First-principles data

crystal	space group	theory	net magnetic moment μ [μ_B/atom]
Ca6N	R-3	r2SCAN+rVV10	0.0